Simulation summary

According to GGA-PBEsol, Eu (No. 194) has an elastic stiffness coefficient c13 of 4.55 GPa, an elastic stiffness coefficient c33 of 40.32 GPa, an elastic stiffness coefficient c44 of 11.62 GPa, a largest single-site spin moment (m_max) of 7.306 Bohr magnetons, an isotropic Poisson ratio (VRH) of 0.196 and an isotropic aggregate VP of 2.206 km/s. In the lab, Eu (Im-3m) shows a longitudinal speed of sound of 1.931 km/s (293 K). In the lab, Eu (bcc, Im-3m) shows an ordered moment of 5.9 μB (for Eu, helicoidal structure) and a Poisson's ratio of 0.167.
At the r²SCAN level, NaKCsSb (No. 164) shows an elastic stiffness coefficient c13 of 7.30 GPa, an elastic stiffness coefficient c33 of 19.46 GPa, an elastic stiffness coefficient c44 of 8.26 GPa, an isotropic Poisson ratio (VRH) of 0.234, an isotropic aggregate VP of 2.824 km/s and an aggregate shear-wave velocity VS of 1.664 km/s.
At the GGA-PBEsol level, Hg2Mg5S7 (I-4m2) shows an elastic stiffness coefficient c13 of 52.14 GPa, an elastic stiffness coefficient c33 of 67.02 GPa, an elastic stiffness coefficient c44 of 26.45 GPa, an isotropic Poisson ratio (VRH) of 0.365, an isotropic aggregate VP of 4.624 km/s and an aggregate shear-wave velocity VS of 2.130 km/s.
According to GFN1-xTB (tight binding), AlB4P3As2 (No. 160) has an elastic stiffness coefficient c13 of 54.93 GPa, an elastic stiffness coefficient c33 of 297.1 GPa, an elastic stiffness coefficient c44 of 56.75 GPa, an isotropic Poisson ratio (VRH) of 0.237, a Vickers hardness (empirical model) of 12.19 GPa and an isotropic aggregate VP of 7.975 km/s.
At the GGA-PBEsol level, CuMoNb2 (No. 123) shows an elastic stiffness coefficient c13 of 145.6 GPa, an elastic stiffness coefficient c33 of 279.6 GPa, an elastic stiffness coefficient c44 of 64.29 GPa, an isotropic Poisson ratio (VRH) of 0.342, an isotropic aggregate VP of 5.673 km/s and an aggregate shear-wave velocity VS of 2.781 km/s.
According to GGA-PBEsol, TaFeAs (P-62m) has an elastic stiffness coefficient c13 of 186.4 GPa, an elastic stiffness coefficient c33 of 348.7 GPa, an elastic stiffness coefficient c44 of 106.9 GPa, a largest single-site spin moment (m_max) of 0.467 Bohr magnetons, an isotropic Poisson ratio (VRH) of 0.320 and an isotropic aggregate VP of 5.429 km/s.
According to r²SCAN, CoIrCr4Si2 (No. 115) (remark: doubtful) has an elastic stiffness coefficient c13 of 158.5 GPa, an elastic stiffness coefficient c33 of 264.6 GPa, an elastic stiffness coefficient c44 of 132.2 GPa, a largest single-site spin moment (m_max) of 3.031 Bohr magnetons, an isotropic Poisson ratio (VRH) of 0.289 and an isotropic aggregate VP of 5.997 km/s.
At the rVV10 level, PdPtIr2 (No. 123) shows an elastic stiffness coefficient c13 of 205.0 GPa, an elastic stiffness coefficient c33 of 351.1 GPa, an elastic stiffness coefficient c44 of 149.2 GPa, an isotropic Poisson ratio (VRH) of 0.305, an isotropic aggregate VP of 4.689 km/s and an aggregate shear-wave velocity VS of 2.482 km/s.
At the r²SCAN level, Mg4RbPAs2 (No. 123) shows an elastic stiffness coefficient c13 of 9.12 GPa, an elastic stiffness coefficient c33 of 45.20 GPa, an elastic stiffness coefficient c44 of 7.12 GPa, an isotropic Poisson ratio (VRH) of 0.254, an isotropic aggregate VP of 4.288 km/s and an aggregate shear-wave velocity VS of 2.461 km/s.
According to r²SCAN, 9R-BaGeO3 has an elastic stiffness coefficient c13 of 48.91 GPa, an elastic stiffness coefficient c33 of 333.2 GPa, an elastic stiffness coefficient c44 of 54.66 GPa, an isotropic Poisson ratio (VRH) of 0.255, an isotropic aggregate VP of 5.900 km/s and an aggregate shear-wave velocity VS of 3.385 km/s.
At the HSE level, AgCoCaSi2 (No. 119) (same cell size and shape as CaCoCuSi2) shows an elastic stiffness coefficient c13 of 111.1 GPa, an elastic stiffness coefficient c33 of 232.0 GPa, an elastic stiffness coefficient c44 of 80.28 GPa, a largest single-site spin moment (m_max) of 1.816 Bohr magnetons, an isotropic Poisson ratio (VRH) of 0.279 and an isotropic aggregate VP of 6.581 km/s.
At the GGA-PBEsol level, AgCu2Zn (No. 123) shows an elastic stiffness coefficient c13 of 128.2 GPa, an elastic stiffness coefficient c33 of 162.5 GPa, an elastic stiffness coefficient c44 of 75.11 GPa, an isotropic Poisson ratio (VRH) of 0.360, an isotropic aggregate VP of 4.553 km/s and an aggregate shear-wave velocity VS of 2.131 km/s.
At the GFN1-xTB (tight binding) level, B4P3As (No. 121) shows an elastic stiffness coefficient c13 of 89.61 GPa, an elastic stiffness coefficient c33 of 296.4 GPa, an elastic stiffness coefficient c44 of 156.7 GPa, an isotropic Poisson ratio (VRH) of 0.173, a Vickers hardness (empirical model) of 20.06 GPa and an isotropic aggregate VP of 9.689 km/s.
According to r²SCAN, RbBeAs (P63/mmc) has an elastic stiffness coefficient c13 of 8.31 GPa, an elastic stiffness coefficient c33 of 75.03 GPa, an elastic stiffness coefficient c44 of 19.54 GPa, an isotropic Poisson ratio (VRH) of 0.197, an isotropic aggregate VP of 4.660 km/s and an aggregate shear-wave velocity VS of 2.864 km/s.
According to r²SCAN+rVV10, ordered ReSnS3.5Se0.5 (No. 156) has an elastic stiffness coefficient c13 of 9.60 GPa, an elastic stiffness coefficient c33 of 31.97 GPa, an elastic stiffness coefficient c44 of 11.16 GPa, a largest single-site spin moment (m_max) of 2.044 Bohr magnetons and an isotropic Poisson ratio (VRH) of 0.205.
At the r²SCAN level, AlPd2Cu (P4/mmm) shows an elastic stiffness coefficient c13 of 150.3 GPa, an elastic stiffness coefficient c33 of 216.9 GPa, an elastic stiffness coefficient c44 of 103.0 GPa, an isotropic Poisson ratio (VRH) of 0.315, an isotropic aggregate VP of 5.443 km/s and an aggregate shear-wave velocity VS of 2.827 km/s.